crystal  space group  case  functional  remark  result  expt.
MoW<sub>2</sub>S<sub>6</sub>  -  Vac<sub>Mo</sub><sup>0</sup> in a sheet, 36-atom cell  DFT-HSE06  -  electron affinity χ 5.33 eV  -
HfTi3N2  Pmn21  -  WC  -  density of states within about 0.4 eV of the Fermi energy 0.519 states/eV per atom  -
Al (aluminium)  -  Al<sub>i</sub><sup>0</sup>, 27-atom cell, from the pure elements  DFT-r2SCAN  doubtful: it includes the strain energy of another functional's geometry  defect formation energy 3.97 eV  -
MgZnO<sub>2</sub>  Pmn2<sub>1</sub>  (1 0 0) facet, 9.9 Å film  HSE06@PBE  -  computed energy gap 3.78 eV  Mg0.5Zn0.5O (alloy): band gap = 4.5 eV (film)
BaSi (barium monosilicide)  Cmcm  (0 0 1) facet, 22.5 Å film  DFT-PBEsol  -  avg. NN distance r<sub>NN</sub> 2.886 angstrom; film thickness t from the outermost nuclear positions 21.09 angstrom; closest atom–atom distance 2.376 angstrom  -
Ru<sub>3</sub>Ga  P6<sub>3</sub>/mmc  -  DFT-PBE  -  lattice parameter a 5.454 angstrom; lattice parameter c 4.357 angstrom  -
stishovite (silicon(IV) oxide)  P4<sub>2</sub>/mnm  (1 0 0) facet, 16.9 Å film  SCAN  -  electron affinity χ 3.75 eV  SiO2 (amorphous): electron affinity = 0.9 eV (298 K)
Cd4IBr5Cl2  -  sheet  DFT-r2SCAN  doubtful  electron affinity χ 3.56 eV  -
Zn2SeTe  P3m1  (11-20) surface, 4.2 Å film  DFT-PBE  -  E<sub>vac</sub> − E<sub>VBM</sub> 5.79 eV  -
MgZnTe<sub>2</sub>  R3m  Ag<sub>Zn</sub> (site 1 of 2), 1 in 8  DFT-r2SCAN  -  substitution energy E<sub>sub</sub> 1.54 eV  -
GeSi4C4Sn  P3m1  neutral Si vacancy (site 3 of 4), 30-atom cell, from the pure elements  PET-OMat-S (machine-learned potential)  -  defect formation energy 4.56 eV  -
TaNb<sub>2</sub>C<sub>3</sub>  Immm  (0 0 1) facet, 4.8 Å film  DFT-PBE  -  density of states within about 0.2 eV of the Fermi energy 0.612 states/eV per atom  -
Ge<sub>2</sub>N<sub>2</sub>O  Cmc2<sub>1</sub>  (0 1 0) facet, 5.8 Å film  PBE0@PBE  -  computed energy gap 3.67 eV  -
ZrCl<sub>4</sub> (zirconium chloride)  P2/c  -  PBE+D3(BJ)  -  formation energy -1.95 eV per atom  formation enthalpy = -981.8 kJ/mol
RbAgF<sub>3</sub>  Pm-3m  Vac<sub>Ag</sub><sup>0</sup>, 35-atom cell  DFT-r2SCAN  -  average outward displacement of the defect's nearest neighbors 0.206 angstrom; displacement d<sub>max</sub> of the most displaced host atom 0.228 angstrom  -
Sn2Si3CGe4  Imm2  -  DFT-r2SCAN  -  lattice parameter a 3.878 angstrom; b-axis lattice constant 3.935 angstrom; lattice parameter c 27.98 angstrom  -
Y3LuNi4Sb4  P-43m  -  DFT-r2SCAN  -  average electron effective mass 0.74 m₀  -
In2CS  P3m1  (11-20) surface, 7.6 Å film  DFT-PBEsol  -  E<sub>vac</sub> − E<sub>VBM</sub> 4.98 eV  -
NiO (nickelous oxide)  R-3m  Cr<sub>Ni</sub>, 1 in 14  DFT-PBEsol  doubtful: the moment doesn't fit the electron count, so bands are partly filled on this k-mesh  total magnetic moment per cell 1.767 μ_B; maximum atom-resolved spin moment 2.753 μ_B  -
Mg5ZnO6  P-6m2  neutral O vacancy (site 1 of 4), 36-atom cell, from the pure elements  revTPSS  doubtful: it includes the strain energy of another functional's geometry  defect formation energy 6.39 eV  -
AlB2-type YB2  P6/mmm  C substituting for B, under -1% of biaxial strain in the (0001) plane, 1 in 16  DFT (LDA)  -  density of states within about 0.4 eV of the Fermi energy 0.329 states/eV per atom  -
NaH<sub>2</sub>As<sub>3</sub>O<sub>9</sub>  P-1  Vac<sub>H</sub><sup>0</sup> (site 2 of 2), 30-atom cell  DFT-PBEsol  -  average outward displacement of the defect's nearest neighbors 0.007 angstrom; displacement d<sub>max</sub> of the most displaced host atom 0.087 angstrom  -
Mn<sub>2</sub>SeTe  P4mm  -  rev-vdW-DF2  -  magnetization M 0.72 μB/atom  -
Pd<sub>2</sub>Se<sub>2</sub>TeS  P2<sub>1</sub>  -  DFT-PBEsol  -  mean Te–neighbor distance (3 nearest neighbors) 2.593 angstrom  -
TaNbO<sub>5</sub>  Pmm2  O<sub>i</sub><sup>0</sup>, 28-atom cell, from the pure elements  DFT-PBE  -  defect formation energy 3.25 eV  -
Sc<sub>2</sub>PCl<sub>3</sub>  P4/mmm  -  DFT-PBE  doubtful  density of states within about 0.4 eV of the Fermi energy 0.277 states/eV per atom  -
WMo<sub>7</sub>N<sub>8</sub>  Pmm2  Vac<sub>Mo</sub><sup>0</sup> (site 1 of 5), 32-atom cell, from the pure elements  DFT-r2SCAN  -  defect formation energy 1.08 eV  -
YTaO<sub>4</sub> (yttrium orthotantalate)  P2<sub>1</sub>  -  DFT-PBEsol  -  lattice parameter a 5.134 angstrom; b-axis lattice constant 5.180 angstrom; lattice parameter c 5.337 angstrom; β (conventional cell) 97.61 degrees  -
MgSn<sub>2</sub>O<sub>3</sub>  P2<sub>1</sub>/m  -  MACE-MPA-0 (machine-learned potential)  doubtful: it relaxed to a cell whose proportions differ from the given one's by over 8%  volume 18.8 A^3/atom  -
MgPb<sub>3</sub>I<sub>8</sub>  P2/m  nanosheet, 2 layers  PBEsol+D3  -  average electron effective mass 0.26 m₀  -
Hg<sub>2</sub>SeTe  R3m  (11-20) facet, 4.6 Å film  RPBE  doubtful: it includes the strain energy of another functional's geometry  surface energy γ 0.04 J/m^2  -
YSc<sub>5</sub>N<sub>6</sub>  Pmmm  Hf<sub>Sc</sub> (site 2 of 3), 1 in 10  DFT-r2SCAN  -  computed maximum bandgap in the neighbourhood of the Fermi energy 0.369 eV; computed E<sub>LUMO</sub> − E<sub>HOMO</sub> 0.000 eV  -